Simulation summary

We ran ωB97M-V/C-PCM//B3LYP-D4 on the oxidation of the germanium model compound GeH2(GeH3)–GeH3 at its Ge–Ge bond with AcOOH in water (microsolvated by 3 additional waters, 1 mol/L etchant, concerted oxidation) (remark: this method missed its lab check; probably too high, as this functional overestimates saddles with a long O-O bond) and found that its Gibbs energy of the transition state relative to the separated reactants (2 Ge-O bonds form, Ge-Ge breaks and O-O breaks, 25 °C) is 168.7 kJ/mol.
When the aqueous cleavage of the Si-Br bond of SiH2(SiH3)-Br (a cluster model of silicon after a halogen's etch) by OH⁻ (3 further explicit waters, etchant at 1 mol/L, direct path with no adduct) is calculated with DLPNO-CCSD(T)/CBS//B3LYP-D4 plus ωB97M-V/SMD solvation (remark: this method missed its lab check; no saddle was found, so a constrained structure stands in for it), the Gibbs energy at 25 °C of the activated complex (forming Si···O, breaking Si···Br, transfer of H) minus that of the isolated reactants is 33.9 kJ mol⁻¹.
We ran LC-ωPBE-D3(BJ)/SMD//B3LYP-D4 on the splitting of the Si–Si bond of the Si model cluster SiH2(SiH3)-SiH3 by HF acting with HCl under aqueous conditions (reactants plus 3 explicit H2O, preformed etchant complex conc. 1 M, direct non-adduct route) (remark: this method missed its lab check) and found that its G(TS) − G(separated reactants) at 25 °C for forming Si-F, breaking Si-Si and transferring 3 H is 145.0 kJ mol⁻¹ and its Gibbs free energy of the product complex relative to the separated reactants at 25 °C is -46.0 kJ mol⁻¹.
We ran LC-ωPBE-D3(BJ)/SMD//B3LYP-D4 on the Hf–N hydrolysis step in wet etching of surface-oxidized hafnium nitride by aqueous acid (H3O⁺ on the Hf(OH)3-NHHf(OH)3 cluster) (with 3 extra water molecules treated explicitly, 1 mol L⁻¹ etchant, via hydrolysis) (remark: this method missed its lab check; no saddle was found, so a constrained structure stands in for it; includes the metal's uptake of water; the metal may hold too few waters; forms with a further bridge, which can be much lower, were left out) and found that its G(TS) − ΣG(isolated reactants) for Hf–N bond cleavage at 25 °C is -119.4 kJ mol⁻¹.